Calculated properties

Al on Ga's site with added H near the interface of amorphous SiO2 on β-Ga2O3(-201), at a depth of 2.5 Å inside the β-Ga₂O₃, measured from interface 1 | HSE06 (remark: one site in one model; not checked against measurements) | binding energy (positive if bound) relative to a free H atom (charge +1 before and after): 4.76 eV | binding energy (positive if bound) relative to a free H atom (Fermi level at mid-gap of β-Ga2O3): 3.48 eV | binding energy (positive if bound) relative to a free H atom (Fermi level at the CBM of β-Ga2O3): 1.38 eV
H-decorated V_N near the interface between Al₂O₃ and GaN(0001), Al₂O₃/GaN interface 1, gallium-polar (0001) orientation of the GaN, 1.5 Å into the GaN | HSE06 (remark: one site in one model; the defect moves or rebonds away from this site; includes a wider rearrangement of the stack; its depth differs with its charge; not checked against measurements) | binding energy (positive if bound) relative to a free H atom (Fermi level at the CBM of GaN): 1.84 eV
O vacancy with added H near the amorphous ZrO₂/amorphous Al₂O₃ interface, 0.1 Å from interface 1 on the amorphous Al₂O₃ side | r²SCAN (remark: one site in one model; a nearby site is lower; a lower state of another sort isn't counted; not checked against measurements) | binding energy (positive if bound) relative to a free H atom (charge 0 before and after): 3.58 eV
an O vacancy with added H near the interface of SiO2 on Si(001), 0.3 Å into the Si from interface 1 | HISS (remark: one site in one model; its depth differs with its charge; not checked against measurements) | binding energy (positive if bound) relative to a free H atom (charge 0 before and after): 1.24 eV